DFT results

At the ωB97X-D3(BJ) level, the gas-phase oxidative addition RhCp + CH4 → RhH(CH3)Cp shows an entropy change at 298 K and 1 bar from the separated reactants to the singlet activated complex of step 2 of 2 of -129.8 J/(mol K) and a zero-point correction to the barrier measured from the separated reactants for step 2 of 2 on the singlet pathway of -2.4 kJ mol⁻¹. According to ωB97X-D3(BJ), the gas-phase reaction Al(CH3CH(CH3)O)(CH3)2 + cyclo[OSiH2OSiH2OSiH2] → Al(OSiH2OSiH2OSiH2OCH(CH3)2)(CH3)2 (second reactant: a molecular model of a siloxane ring of three Si; surface modeled: silica) has an entropy change at 298 K and 1 bar from the separated reactants to the singlet activated complex of step 2 of 2 of -221.1 J/(mol K) and a zero-point correction to the barrier measured from the separated reactants for step 2 of 2 on the singlet pathway of 8.9 kJ mol⁻¹. According to ωB97X-D3(BJ) (ωB97X-V for some structures), the gas-phase oxidative addition MoCp(CO)(NO) + H2 → MoH2Cp(CO)(NO) has a transition-state entropy at 298 K and 1 bar (relative to the separated reactants, quintet path, step 2 of 2) of -87.2 J/(mol K) and a zero-point contribution to the transition-state enthalpy (relative to the separated reactants, quintet path, step 2 of 2) of 0.5 kJ/mol. According to ωB97X-D3(BJ), the gas-phase ligand exchange Ir(acac)(CO)2 + SiH3N(CH3)2 → Ir(N(CH3)2)(CO)2 + SiH3OC(CH3)(CHC(CH3)(O)) (acac: acetylacetonate) has an entropy change at 298 K and 1 bar from the separated reactants to the singlet activated complex of step 1 of 2 of -211.6 J/(mol K) and a zero-point correction to the barrier measured from the separated reactants for step 1 of 2 on the singlet pathway of 9.7 kJ mol⁻¹. At the ωB97X-D3(BJ) level, the gas-phase abstraction pathway from RhCl(CO)2 + SiCl3 to Rh(CO)2 + SiCl4 shows a transition-state entropy at 298 K and 1 bar (relative to the separated reactants, doublet path) of -178.0 J/(mol K) and a zero-point contribution to the transition-state enthalpy (relative to the separated reactants, doublet path) of -1.9 kJ/mol. At the ωB97X-D3(BJ) level, the gas-phase ligand exchange Mo(CH2CHCH2)Cp(CO)2 + AlH3 → MoHCp(CO)2 + AlH2(CH2CHCH2) shows an entropy change at 298 K and 1 bar from the separated reactants to the singlet activated complex of step 1 of 2 of -152.5 J/(mol K) and a zero-point correction to the barrier measured from the separated reactants for step 1 of 2 on the singlet pathway of 6.2 kJ mol⁻¹. At the ωB97X-D3(BJ) level, the gas-phase ligand exchange Ir(acac)(CO)2 + Al(CH3)2Cl → IrCl(CO)2 + Al(acac)(CH3)2 (acac: acetylacetonate) shows an entropy change at 298 K and 1 bar from the separated reactants to the singlet activated complex of step 2 of 2 of -196.8 J/(mol K) and a zero-point correction to the barrier measured from the separated reactants for step 2 of 2 on the singlet pathway of 4.0 kJ mol⁻¹. According to ωB97X-D3(BJ), the vapor-phase conversion of Rh(CH2CHCH2)3 and SiH3N(CH3)2 into Rh(CH2CHCH2)2(N(CH3)2) and SiH3CH2CHCH2 via exchange of ligands has an entropy change at 298 K and 1 bar from the separated reactants to the singlet activated complex of step 2 of 2 of -180.9 J/(mol K) and a zero-point correction to the barrier measured from the separated reactants for step 2 of 2 on the singlet pathway of -0.6 kJ mol⁻¹.